Calculated properties

According to DFT (PBE), Ga3AlEu (I4mm) has a calculated density of 6.162 g/cm^3, an average nearest-neighbour interatomic distance of 2.716 angstrom, a lattice constant a of 4.432 angstrom, a c-axis lattice parameter of 10.65 angstrom, an average distance between Ga and its 4 nearest neighbours of 2.620 angstrom and an average distance between Al and its 4 nearest neighbours of 2.586 angstrom.
According to r2SCAN meta-GGA, zinc-blende SiGe(1 1 0) surface (F-43m) (13.9-Å-thick slab passivated with hydrogen) has an ionisation energy of 4.56 eV.
According to DFT (PBE), a sheet of HfNbS4 (P2/m) (2 layers) has a DOS within ~0.2 eV of EF of 0.407 states/eV per atom.
According to DFT (PBEsol), the (010) surface of CoNiGeSi (Pmc21) (17.5 Å film) has a calculated VBM–CBM gap of 0.00 eV.
According to vdW-DF-cx, Cl_Se (next to 3 Nb) in WNbS2Se2 (P3m1) (25% Cl substitution) has a DOS within ~0.4 eV of EF of 0.200 states/eV per atom.
According to DFT (PBE), the (110) surface of Ni3Sn4 (C2/m) (11.6 Å film) has an E_vac − EF of 4.37 eV.
At the LAK level, BaCP2(10-10) surface (R-3m) (film thickness 9.0 Å) shows an electron affinity of 3.61 eV.
At the PBE+U level, V substituting for Zr in cubic BaZrO3 (Pm-3m) (1 in 8) shows a cell spin magnetic moment of 1 μB and a maximum site-projected spin moment of 1.116 μB.
At the r2SCAN meta-GGA level, Sb_S (site 2 of 3) in Sn2S3Se (Imm2) (1/12 substitution) shows a lattice constant a of 7.444 angstrom, a b of 7.529 angstrom, a c-axis lattice parameter of 10.73 angstrom, an average distance from the impurity site to the 3 nearest atoms of 2.930 angstrom and an atomic volume change ΔΩ/Ω0 of 1.974 %.
At the PET-OMat-S (machine-learned potential) level, Pb_Al (site 2 of 2) in AlIn2N3 (P3m1) (1/6 substitution) shows a substitutional energy of 3.76 eV.
At the DFT (PBE) level, AlGaNAs(11-20) surface (P3m1) (film thickness 7.1 Å) shows an electron affinity of 4.25 eV.
At the DFT (PBEsol) level, Se_Bi[0] (next to 1 S and 5 Se) in Bi4Ag4Se7S (R3m) (32-atom host supercell, chemical potentials taken from the elemental phases) (remark: doubtful) shows a defect formation energy of 1.49 eV.
At the DFT (PBE) level, anatase HfO2(0 0 1) surface (film thickness 13.2 Å) shows an average nearest-neighbour interatomic distance of 2.068 angstrom, a geometric slab thickness excluding atomic radii of 11.61 angstrom and a shortest nearest-neighbor distance of 2.061 angstrom.
At the PET-OMat-S (machine-learned potential) level, Al2Ga2As3Sb (R3m) shows a ΔHf of -0.30 eV/atom.
According to DFT (PBEsol), the (110) surface of WGeSi (I4mm) (4.6 Å film) has a surface energy per unit area of 2.14 J/m2.
According to HSE06@PBE, the (110) surface of GeSi3 (Pmma) (6.9 Å film, hydrogen-capped) has an electron affinity of 3.26 eV.